Computed values

Fr<sub>2</sub>EuAgF<sub>6</sub> in Fm-3m was studied in r2SCAN, where its separation of the two highest valence bands in the VBM spin channel equals 0.04 eV. Within r2SCAN, Rb2Cu2PuS4 in C2/m is found to have a separation of the two highest valence bands in the VBM spin channel of 0.00 eV. Within r²SCAN+U, Sr3Cr2TiO9 in C2 is found to have a separation of the two highest valence bands in the VBM spin channel of 0.03 eV. Within r2SCAN, Na<sub>2</sub>PaMoO<sub>6</sub> in C2/m is found to have a separation of the two highest valence bands in the VBM spin channel of 2.09 eV. AmO2F2 in R-3m was studied in r²SCAN+rVV10, where its separation of the two highest valence bands in the VBM spin channel equals 0.03 eV. Within r²SCAN+U, AgNi(CO<sub>3</sub>)<sub>2</sub> in C2/c is found to have a separation of the two highest valence bands in the VBM spin channel of 0.00 eV. Ba3Yb2O5Cl2 in I4/mmm was studied in r2SCAN, where its separation of the two highest valence bands in the VBM spin channel equals 0.02 eV. Within r2SCAN, KCrP<sub>2</sub>S<sub>7</sub> in C2 is found to have a separation of the two highest valence bands in the VBM spin channel of 0.05 eV. Na<sub>6</sub>InBr<sub>8</sub> in Fm-3m was studied in r²SCAN+rVV10, where its separation of the two highest valence bands in the VBM spin channel equals 2.77 eV. TlAg<sub>2</sub>SnBr<sub>8</sub> in P-1 was studied in r²SCAN+rVV10, where its separation of the two highest valence bands in the VBM spin channel equals 0.02 eV. Within r²SCAN+U, manganese selenite (MnSeO<sub>3</sub>) in P2<sub>1</sub>/c is found to have a separation of the two highest valence bands in the VBM spin channel of 0.00 eV. Ba<sub>4</sub>SrU<sub>3</sub>O<sub>12</sub> in C2 was studied in r²SCAN+U, where its separation of the two highest valence bands in the VBM spin channel equals 0.33 eV and its depth of the opposite-spin valence-band top below the VBM equals 2.60 eV.